DFT results

According to HSE06 on r2SCAN geometries, a Ga atom (bonded to 4 O; 3.90 Å from the defect) at interstitial H (charge -1; as a hydroxyl; nearest metals Ga at 2.4 Å, Ga at 2.5 Å, Ga at 2.5 Å, Ga at 2.6 Å and Ga at 2.9 Å) in a-Ga<sub>2</sub>O<sub>3</sub> (remark: such values missed their lab check; a learned potential made the glass; metals trap two of the electrons, and in HSE06 such forms are almost never as stable as charge +1) has a quadrupole coupling C_Q of ⁷¹Ga of 33.5 MHz.
At the LAK on r2SCAN geometries level, a Ga atom (bonded to 4 O; 3.53 Å from the defect) at an O vacancy holding one H (charge -1; as H on metal; the missing O was bonded to 1 In and 2 Ga; nearest metals Ga at 1.6 Å, In at 2.3 Å, Ga at 2.6 Å, Zn at 3.5 Å and Ga at 3.5 Å) in low-density amorphous InGaZnO<sub>4</sub> (5.53 g/cm³) (remark: such values missed their lab check; a learned potential made the glass; metals trap two of the electrons, and in HSE06 such forms are almost never as stable as charge +1; includes a lasting rearrangement of the glass) shows a quadrupole coupling C_Q of ⁷¹Ga of 11.7 MHz.
According to HSE06 on r2SCAN geometries, a Ga atom (bonded to 4 O at 1.81 to 1.92 Å) in amorphous Ga-Zn-O with Ga:Zn = 2:1 (defect-free, melt-quenched sample 1) (remark: such values missed their lab check; a learned potential made the glass) has a quadrupole coupling C_Q of ⁷¹Ga of 17.0 MHz.
At the HSE06 on r2SCAN geometries level, a Ga atom (bonded to 5 O; 2.51 Å from the defect) at interstitial H (charge -1; as a hydroxyl; nearest metals Ga at 2.5 Å, Ga at 2.6 Å, Zn at 2.6 Å, In at 2.8 Å and Ga at 2.8 Å) in a-In–Ga–Zn–O with cation ratio In:Ga:Zn = 1:2:1 (remark: such values missed their lab check; a learned potential made the glass; it may ionize in a larger cell; metals trap two of the electrons, and in HSE06 such forms are almost never as stable as charge +1) shows a quadrupole coupling C_Q of ⁷¹Ga of 19.6 MHz.